DFT results

Ag4Al3, slab cut parallel to the (100) plane, ~11 Å thick ({211} of the parent cubic lattice), outermost Ag replaced by Cu | HSE | average DOS within approximately ±0.2 eV of the Fermi level: 0.329 states/eV per atom
SrLaNiO4 (100) in #107, 9.5 Å thick layer | r²SCAN | average DOS within approximately ±0.2 eV of the Fermi level: 0.163 states/eV per atom | maximum spin magnetic moment on a single atom: 1.306 μB
AgAu3Sn in #15 | HSE | average DOS within approximately ±0.2 eV of the Fermi level: 0.225 states/eV per atom
ZrPdIn2 (110) in #123, 6.8 Å thick layer | r2SCAN+D3(BJ) (remark: doubtful) | average DOS within approximately ±0.2 eV of the Fermi level: 0.697 states/eV per atom
Sc3SnO (101) in #127, 12.7 Å thick layer | GGA-PBEsol | average DOS within approximately ±0.2 eV of the Fermi level: 0.982 states/eV per atom
Ba2ZnIn, slab cut parallel to the (110) plane, around 14 Å in thickness | HSE | average DOS within approximately ±0.2 eV of the Fermi level: 0.743 states/eV per atom
Nb2W3Mo4 (10-10) in #164, 7.7 Å thick layer | GGA-PBEsol | average DOS within approximately ±0.2 eV of the Fermi level: 0.847 states/eV per atom
Sc2PTe2 in #166, 2D form, 1 monolayer | rVV10 | average DOS within approximately ±0.2 eV of the Fermi level: 0.526 states/eV per atom